HISS gives an oxygen-for-phosphorus substitution (O_P) in GaP (gallium phosphide) (net spin moment: 0 μB for charge +1, 1 μB for charge 0) (remark: this level is far from its measurements; such values missed their lab check) a vertical photoluminescence energy for electron capture at charge +1 of 0.56 eV, a vertical photoionisation energy for electron release from charge state 0 of 1.43 eV, a photon energy of vertical emission on hole capture at charge 0, if radiative of 1.11 eV and a vertical optical transition energy for hole ionization at q = +1 of 1.98 eV.

DD-r2SCAN predicts that a complex of a zirconium-for-hafnium substitution and an oxygen-site vacancy (Zr_Hf–V_O) in monoclinic hafnium oxide [P21/c] (4-fold Hf-coordinated O site, mean distance 2.20 Å, total magnetic moment 1 μB for q = -1 and 0 μB for q = -2) (remark: the spin is unsure; the host also self-traps holes; such values missed their lab check) has a photon energy of vertical emission on hole capture at charge -2, if radiative of 5.42 eV.

r2SCAN gives an arsenic-for-oxygen substitution (As_O) in alpha-quartz silica [P3221] (spin state with total moment 1 μB for defect charge +2 and 0 μB for defect charge +1, metastable form of the defect at charge +1) (remark: it has rearranged away from the named sites; a lower electronic state was found; a lower state was found; such energies were too low in their lab check) a vertical photoluminescence energy for electron capture at charge +2 of 3.22 eV, a vertical photoionisation energy for electron release from charge state +1 of 5.16 eV, a photon energy of vertical emission on hole capture at charge +1, if radiative of 1.45 eV and a vertical optical transition energy for hole ionization at q = +2 of 3.39 eV.

DD-r2SCAN gives a phosphorus-for-nitrogen substitution (P_N) in β-silicon nitride (3-fold Si-coordinated N site, mean distance 1.73 Å, total magnetic moment 0 μB for q = +2 and 1 μB for q = +1) (remark: one charge is never the lowest (negative U); such values missed their lab check) a vertical photoluminescence energy for electron capture at charge +2 of 2.71 eV, a vertical photoionisation energy for electron release from charge state +1 of 6.64 eV, a photon energy of vertical emission on hole capture at charge +1, if radiative of 0.32 eV and a vertical optical transition energy for hole ionization at q = +2 of 4.24 eV.

HSE06 gives a vanadium-for-silicon substitution in 4H-silicon carbide [P63mc] (quasi-cubic Si site, spin moment 1 μB in charge state 0 and 2 μB in charge state -1) (remark: such energies were too low in their lab check) a vertical photoluminescence energy for electron capture at charge 0 of 0.80 eV, a vertical photoionisation energy for electron release from charge state -1 of 1.56 eV, a photon energy of vertical emission on hole capture at charge -1, if radiative of 1.58 eV and a vertical optical transition energy for hole ionization at q = 0 of 2.34 eV.

HSE06 gives a ruthenium-for-aluminum substitution (Ru_Al) in AlN (aluminum nitride) (net spin moment: 1 μB for charge 0, 2 μB for charge -1) (remark: the spin is unsure; such energies were too low in their lab check) a vertical photoluminescence energy for electron capture at charge 0 of 1.39 eV, a vertical photoionisation energy for electron release from charge state -1 of 2.84 eV, a photon energy of vertical emission on hole capture at charge -1, if radiative of 2.75 eV and a vertical optical transition energy for hole ionization at q = 0 of 4.21 eV.

HSE06 gives Mn on Ga's site in β-Ga2O3 [C2/m] (on the Ga site with 6 O neighbours at a mean 2.00 Å, net spin 3 μB at charge +1 and 4 μB at charge 0) (remark: the host also self-traps holes; such energies were too low in their lab check) a photon energy of vertical emission on hole capture at charge 0, if radiative of 0.86 eV and a vertical optical transition energy for hole ionization at q = +1 of 3.46 eV.

DD-r2SCAN gives Ni on Si's site in zinc-blende SiGe [F-43m] (an ordered alloy, net spin 2 μB at charge 0 and 1 μB at charge -1) (remark: the same atoms are lower as another defect; the spin is unsure; such values missed their lab check) a vertical photoluminescence energy for electron capture at charge 0 of 0.59 eV, a vertical photoionisation energy for electron release from charge state -1 of 0.80 eV, a photon energy of vertical emission on hole capture at charge -1, if radiative of 0.30 eV and a vertical optical transition energy for hole ionization at q = 0 of 0.51 eV.